Relaxed structures from a DFT study of the reaction Ga(C2H5)3(g) → Ga(C2H5)2* + C2H5* (dissociative adsorption; Ga(C2H5)2 goes to the As atom and C2H5 to the In atom) at a threefold atom at the trench's edge and the dimer atom that it bears (bare In and bare As) on clean InAs(001)-β2(2×4)

They can include metastable forms and reference structures, such as a clean host or a free molecule. Learned potentials proposed many of the starting structures, and made any amorphous part.

A slab (As56C6GaH39In44), relaxed in r2SCAN+rVV10 with the first 56 atoms held:
146
Lattice="17.2042 0 0 0 17.2042 0 0 0 27.5" pbc="T T F"
H 0.987 0 6
H 3.314 0 6
H 7.615 0 6
H 9.589 0 6
H 11.916 0 6
H 16.217 0 6
H 3.314 4.301 6
H 5.288 4.301 6
H 7.615 4.301 6
H 11.916 4.301 6
H 13.89 4.301 6
H 16.217 4.301 6
H 0.987 8.602 6
H 3.314 8.602 6
H 7.615 8.602 6
H 9.589 8.602 6
H 11.916 8.602 6
H 16.217 8.602 6
H 3.314 12.903 6
H 5.288 12.903 6
H 7.615 12.903 6
H 11.916 12.903 6
H 13.89 12.903 6
H 16.217 12.903 6
As 2.15 0 6.994
As 6.452 0 6.994
As 10.753 0 6.994
As 15.054 0 6.994
As 2.15 4.301 6.994
As 6.452 4.301 6.994
As 10.753 4.301 6.994
As 15.054 4.301 6.994
As 2.15 8.602 6.994
As 6.452 8.602 6.994
As 10.753 8.602 6.994
As 15.054 8.602 6.994
As 2.15 12.903 6.994
As 6.452 12.903 6.994
As 10.753 12.903 6.994
As 15.054 12.903 6.994
In 2.15 2.15 8.514
In 6.452 2.15 8.514
In 10.753 2.15 8.514
In 15.054 2.15 8.514
In 2.15 6.452 8.514
In 6.452 6.452 8.514
In 10.753 6.452 8.514
In 15.054 6.452 8.514
In 2.15 10.753 8.514
In 6.452 10.753 8.514
In 10.753 10.753 8.514
In 15.054 10.753 8.514
In 2.15 15.054 8.514
In 6.452 15.054 8.514
In 10.753 15.054 8.514
In 15.054 15.054 8.514
As 12.896 2.109 9.971
As 4.326 2.181 10.027
As 0.048 2.254 9.964
As 8.62 2.252 10.021
As 8.622 6.341 10.027
As 4.327 6.419 10.032
As 12.897 10.708 9.966
As 4.323 10.783 10.021
As 8.621 10.841 10.023
As 0.048 10.859 9.962
As 4.325 15.033 10.028
As 8.62 14.952 10.023
As 12.97 6.442 10.14
As 17.192 6.414 10.129
As 12.971 15.05 10.135
As 17.193 15.019 10.129
In 8.696 0.001 11.366
In 8.706 8.589 11.372
In 4.386 0.006 11.468
In 16.98 0.125 11.474
In 4.383 8.605 11.455
In 16.978 8.728 11.467
In 13.325 0.076 11.563
In 13.164 4.176 11.604
In 4.437 4.296 11.642
In 13.335 8.678 11.558
In 13.173 12.782 11.585
In 4.425 12.905 11.622
In 17.135 4.227 11.699
In 8.674 4.292 11.71
In 17.136 12.833 11.697
In 8.672 12.896 11.694
As 2.096 0.015 12.843
As 10.945 0.008 12.805
As 2.093 8.62 12.829
As 6.562 8.606 12.85
As 10.962 8.597 12.806
As 6.568 0.012 12.859
As 2.25 4.294 13.207
As 10.875 4.264 13.222
As 15.12 12.019 13.25
As 2.25 12.905 13.201
As 10.894 12.894 13.186
As 15.176 0.913 13.263
As 15.121 3.415 13.258
As 6.538 4.283 13.342
As 15.18 9.517 13.26
As 6.525 12.902 13.306
In 2.904 1.988 14.346
In 2.859 6.622 14.315
In 10.269 6.589 14.328
In 2.888 10.596 14.333
In 10.216 10.598 14.3
In 2.894 15.221 14.315
In 10.206 15.2 14.288
In 10.193 1.965 14.367
In 6.457 6.68 14.63
In 6.534 10.523 14.646
In 6.548 15.284 14.638
In 6.574 1.894 14.699
As 8.58 7.456 16.1
H 11.913 6.927 16.179
As 4.409 7.361 16.249
As 8.644 9.919 16.231
As 4.46 15.947 16.238
As 8.65 15.88 16.229
As 4.466 1.226 16.262
As 8.659 1.155 16.288
As 4.451 9.844 16.251
H 8.811 4.332 16.412
H 11.765 5.157 16.375
C 12.083 6.082 16.871
H 13.172 6.024 16.971
H 6.514 5.021 17.258
H 6.726 3.279 17.457
C 8.605 4.429 17.49
C 7.113 4.258 17.768
H 9.173 3.622 17.968
Ga 9.359 6.148 18.213
C 11.353 6.308 18.188
H 11.644 7.27 18.617
H 7.113 8.446 18.66
H 6.893 4.357 18.833
H 11.687 5.547 18.906
H 6.343 6.891 18.927
C 7.02 7.623 19.375
C 8.382 7.015 19.71
H 9.034 7.776 20.148
H 6.518 8.027 20.26
H 8.26 6.245 20.482

A slab (As56C6GaH39In44), relaxed in r2SCAN+rVV10 with the first 56 atoms held:
146
Lattice="17.2042 0 0 0 17.2042 0 0 0 27.5" pbc="T T F"
H 0.987 0 6
H 3.314 0 6
H 7.615 0 6
H 9.589 0 6
H 11.916 0 6
H 16.217 0 6
H 3.314 4.301 6
H 5.288 4.301 6
H 7.615 4.301 6
H 11.916 4.301 6
H 13.89 4.301 6
H 16.217 4.301 6
H 0.987 8.602 6
H 3.314 8.602 6
H 7.615 8.602 6
H 9.589 8.602 6
H 11.916 8.602 6
H 16.217 8.602 6
H 3.314 12.903 6
H 5.288 12.903 6
H 7.615 12.903 6
H 11.916 12.903 6
H 13.89 12.903 6
H 16.217 12.903 6
As 2.15 0 6.994
As 6.452 0 6.994
As 10.753 0 6.994
As 15.054 0 6.994
As 2.15 4.301 6.994
As 6.452 4.301 6.994
As 10.753 4.301 6.994
As 15.054 4.301 6.994
As 2.15 8.602 6.994
As 6.452 8.602 6.994
As 10.753 8.602 6.994
As 15.054 8.602 6.994
As 2.15 12.903 6.994
As 6.452 12.903 6.994
As 10.753 12.903 6.994
As 15.054 12.903 6.994
In 2.15 2.15 8.514
In 6.452 2.15 8.514
In 10.753 2.15 8.514
In 15.054 2.15 8.514
In 2.15 6.452 8.514
In 6.452 6.452 8.514
In 10.753 6.452 8.514
In 15.054 6.452 8.514
In 2.15 10.753 8.514
In 6.452 10.753 8.514
In 10.753 10.753 8.514
In 15.054 10.753 8.514
In 2.15 15.054 8.514
In 6.452 15.054 8.514
In 10.753 15.054 8.514
In 15.054 15.054 8.514
As 12.896 2.109 9.97
As 4.326 2.183 10.028
As 0.049 2.253 9.964
As 8.62 2.252 10.021
As 8.622 6.341 10.027
As 4.327 6.418 10.032
As 12.897 10.708 9.966
As 4.324 10.781 10.022
As 8.621 10.843 10.023
As 0.048 10.857 9.962
As 4.325 15.034 10.027
As 8.621 14.953 10.023
As 12.969 6.44 10.14
As 17.192 6.413 10.128
As 12.971 15.049 10.136
As 17.192 15.018 10.128
In 8.697 0.002 11.367
In 8.706 8.59 11.37
In 4.386 0.008 11.468
In 16.981 0.125 11.474
In 4.385 8.604 11.457
In 16.976 8.726 11.467
In 13.325 0.076 11.562
In 13.161 4.175 11.606
In 4.439 4.298 11.645
In 13.334 8.677 11.555
In 13.172 12.781 11.587
In 4.425 12.906 11.621
In 17.137 4.227 11.7
In 8.673 4.292 11.71
In 17.134 12.832 11.697
In 8.672 12.897 11.693
As 2.096 0.016 12.843
As 10.945 0.011 12.807
As 2.093 8.618 12.829
As 10.96 8.6 12.804
As 6.568 0.013 12.858
As 6.566 8.602 12.851
As 2.251 4.295 13.209
As 10.873 4.266 13.223
As 2.249 12.908 13.199
As 10.893 12.895 13.186
As 15.176 0.912 13.261
As 15.122 3.414 13.255
As 6.54 4.285 13.344
As 15.178 9.513 13.261
As 15.12 12.016 13.25
As 6.525 12.903 13.304
In 2.903 1.988 14.347
In 2.86 6.622 14.319
In 10.26 6.594 14.323
In 2.884 10.598 14.327
In 10.213 10.6 14.3
In 2.895 15.223 14.317
In 10.206 15.201 14.287
In 10.192 1.967 14.37
In 6.466 6.682 14.639
In 6.536 10.523 14.642
In 6.547 15.285 14.637
In 6.573 1.895 14.696
H 11.915 6.97 16.129
As 8.587 7.457 16.118
As 4.448 9.85 16.243
As 8.643 9.921 16.234
As 8.649 15.877 16.228
As 4.461 15.95 16.239
As 4.467 1.229 16.264
As 8.655 1.152 16.287
H 11.843 5.195 16.332
As 4.411 7.367 16.25
H 8.859 4.317 16.391
C 12.133 6.134 16.819
H 13.225 6.124 16.896
H 6.591 5.109 17.266
H 6.722 3.354 17.41
C 8.654 4.414 17.469
C 7.157 4.303 17.748
H 9.191 3.585 17.946
C 11.421 6.336 18.149
Ga 9.436 6.108 18.207
H 11.687 7.31 18.57
H 6.946 4.384 18.817
H 11.792 5.589 18.863
H 7.416 7.082 19.426
H 9.089 9.011 19.357
C 8.464 6.952 19.714
C 9.064 8.281 20.171
H 8.455 6.235 20.544
H 10.094 8.156 20.516
H 8.5 8.733 20.993

A slab (As56C6GaH39In44), relaxed in r2SCAN+rVV10 with the first 56 atoms held:
146
Lattice="17.2042 0 0 0 17.2042 0 0 0 27.5" pbc="T T F"
H 0.987 0 6
H 3.314 0 6
H 7.615 0 6
H 9.589 0 6
H 11.916 0 6
H 16.217 0 6
H 3.314 4.301 6
H 5.288 4.301 6
H 7.615 4.301 6
H 11.916 4.301 6
H 13.89 4.301 6
H 16.217 4.301 6
H 0.987 8.602 6
H 3.314 8.602 6
H 7.615 8.602 6
H 9.589 8.602 6
H 11.916 8.602 6
H 16.217 8.602 6
H 3.314 12.903 6
H 5.288 12.903 6
H 7.615 12.903 6
H 11.916 12.903 6
H 13.89 12.903 6
H 16.217 12.903 6
As 2.15 0 6.994
As 6.452 0 6.994
As 10.753 0 6.994
As 15.054 0 6.994
As 2.15 4.301 6.994
As 6.452 4.301 6.994
As 10.753 4.301 6.994
As 15.054 4.301 6.994
As 2.15 8.602 6.994
As 6.452 8.602 6.994
As 10.753 8.602 6.994
As 15.054 8.602 6.994
As 2.15 12.903 6.994
As 6.452 12.903 6.994
As 10.753 12.903 6.994
As 15.054 12.903 6.994
In 2.15 2.15 8.514
In 6.452 2.15 8.514
In 10.753 2.15 8.514
In 15.054 2.15 8.514
In 2.15 6.452 8.514
In 6.452 6.452 8.514
In 10.753 6.452 8.514
In 15.054 6.452 8.514
In 2.15 10.753 8.514
In 6.452 10.753 8.514
In 10.753 10.753 8.514
In 15.054 10.753 8.514
In 2.15 15.054 8.514
In 6.452 15.054 8.514
In 10.753 15.054 8.514
In 15.054 15.054 8.514
As 12.896 2.102 9.969
As 4.324 2.174 10.024
As 8.621 2.245 10.019
As 0.049 2.254 9.964
As 8.622 6.342 10.025
As 4.325 6.423 10.029
As 12.896 10.707 9.967
As 4.323 10.787 10.021
As 0.049 10.858 9.963
As 8.621 10.851 10.021
As 4.327 15.03 10.031
As 8.62 14.952 10.027
As 12.969 6.441 10.139
As 17.192 6.414 10.128
As 12.97 15.045 10.138
As 17.193 15.017 10.128
In 8.693 -0.001 11.377
In 8.696 8.596 11.361
In 4.393 0.003 11.471
In 16.981 0.124 11.473
In 4.375 8.609 11.454
In 16.979 8.727 11.469
In 13.324 0.072 11.565
In 13.172 4.172 11.595
In 4.433 4.294 11.628
In 13.332 8.675 11.558
In 13.166 12.777 11.595
In 4.43 12.905 11.631
In 17.137 4.228 11.699
In 8.668 4.288 11.701
In 17.136 12.833 11.698
In 8.67 12.898 11.703
As 2.097 0.01 12.838
As 10.946 0.001 12.812
As 2.091 8.616 12.836
As 6.558 8.613 12.84
As 10.951 8.601 12.801
As 6.568 0.034 12.873
As 2.252 4.298 13.203
As 10.882 4.252 13.208
As 2.25 12.906 13.204
As 10.883 12.88 13.209
As 15.177 0.911 13.261
As 15.122 3.413 13.255
As 6.531 4.282 13.321
As 15.177 9.515 13.26
As 15.12 12.017 13.251
As 6.529 12.902 13.322
In 2.897 1.989 14.336
In 2.876 6.619 14.319
In 10.254 6.574 14.283
In 2.89 10.595 14.335
In 10.197 10.579 14.326
In 2.893 15.223 14.322
In 10.202 15.196 14.301
In 10.195 1.964 14.366
In 6.484 6.674 14.606
In 6.546 15.298 14.643
In 6.56 1.921 14.721
In 6.54 10.51 14.655
As 8.608 7.386 16.105
As 4.443 7.361 16.24
As 8.649 15.903 16.24
As 4.458 15.959 16.244
As 4.445 1.24 16.268
As 8.653 1.177 16.288
As 4.454 9.843 16.251
As 8.638 9.853 16.259
H 7.827 4.071 16.697
H 10.824 4.968 16.79
H 6.299 4.856 17.113
C 7.251 4.504 17.529
H 10.202 3.613 17.719
C 10.785 4.536 17.799
H 11.81 4.252 18.058
H 6.465 2.572 18.241
Ga 8.288 6.017 18.35
C 7.001 3.452 18.613
C 10.16 5.505 18.799
H 10.774 6.405 18.902
H 6.373 7.62 18.942
H 7.94 3.092 19.044
H 6.405 3.864 19.432
C 7.331 7.388 19.419
H 7.914 8.314 19.407
H 10.137 5.044 19.793
H 6.485 6.034 20.914
C 7.107 6.931 20.865
H 8.052 6.694 21.361
H 6.611 7.698 21.467
